formula	space group	method	formation energy per atom [eV atom⁻¹]
SrLaCo	Cmcm, orthorhombic	GGA-PBEsol	0.0